DFT results

Task: estimate the RPBE//rev-vdW-DF2 result for the reaction BH3* → BH2* + H* on Rh(211) precovered with 1.7 hfac per nm² (1.78 nm² cell, hfac: hexafluoroacetylacetonate) (remark: the layer has a lower arrangement that the search missed; the search may have missed a lower arrangement of the layer; any barrier to entering the layer is left out).
Answer: apparent activation energy relative to the gas-phase reactant -1.82 eV

Q: What does optB88-vdW//rev-vdW-DF2 give for the reaction RuCl2(CO)3* → RuCl2(CO)2* + CO* on Ru(0001) precovered with 13.8 Al per nm² (1.02 nm² cell) (remark: the same calculation in rev-vdW-DF2 missed its lab check on clean surfaces' barriers; the surface itself rearranges; only an estimate, as no saddle converged)?
A: The apparent activation energy relative to the gas-phase reactant is -2.36 eV and the coverage-induced shift of the transition-state energy from its clean-surface value, both relative to the gas phase is 2.18 eV.

Task: estimate the RPBE//rev-vdW-DF2 result for loss of one H from adsorbed AlH3(N(CH3)3) to adsorbed AlH2(N(CH3)3) plus adsorbed H on the Mo(110) surface precovered with 10.7 F per nm² (surface cell area 1.12 nm²) (remark: the layer has a lower arrangement that the search missed; the layer rearranges into a higher form than its reference, and a lower one may exist).
Answer: apparent activation energy relative to the gas-phase reactant -2.11 eV and coverage-induced shift of the transition-state energy from its clean-surface value, both relative to the gas phase 0.40 eV

Task: estimate the r2SCAN+rVV10//rev-vdW-DF2 result for the reaction Ir(cod)(Cp)* → Ir(cod)* + (Cp)* on Ir(211) precovered with 7.7 NH per nm² (1.82 nm² cell, cod: 1,5-cyclooctadiene) (remark: the same calculation in rev-vdW-DF2 missed its lab check on clean surfaces' barriers; a lower path may have been missed; DFT didn't follow the whole path).
Answer: apparent activation energy relative to the gas-phase reactant 0.55 eV